Formula; System; Functional; Remark; Ionization potential [eV]
HfSSe; nanosheet, +0.5% equibiaxial in-plane strain; HSE06@PBE; -; 6.17
W2MoSe6; nanosheet; HSE06@PBE; -; 5.31
AuHO2; sheet, +0.75% uniaxial strain along a shortest lattice vector; GGA-PBE; doubtful; 6.36
MoSeTe; nanosheet; HSE06@PBE; doubtful; 5.62
Sb3ScSe2Te4; nanosheet; GGA-PBE; doubtful; 4.84
SnBi2Te4; sheet; GGA-PBE; -; 4.44
TiSnS4; nanosheet, +2.4% equibiaxial in-plane strain; r²SCAN; -; 6.93
VReS4; nanosheet, in the unit cell of MoReS4; PBEsol+SOC; -; 5.60
Bi3SbTe6; sheet; PBEsol+D3(BJ); -; 5.14
GeBi2S2Te2; nanosheet, +1.5% equibiaxial in-plane strain; RPBE; doubtful; 5.29
MoTe2 (molybdenum(IV) telluride); nanosheet; DFT-LDA; -; 5.15
Sn2SSe; sheet; HSE06@PBE; -; 4.56
SnGeSeTe; sheet, +0.8% uniaxial strain along a shortest lattice vector; rev-vdW-DF2; doubtful; 4.09
In2PBr; sheet, +1.2% biaxial strain in its plane; PBE+D3(BJ); doubtful: the k-points may have missed a band edge, or a crossing of bands; 5.66
GaS; sheet, +1.6% uniaxial strain in its plane, at right angles to a shortest lattice vector, other dimensions held; HSE06@PBE; -; 6.72
Bi3InSe3Te3; sheet; HSE; -; 6.07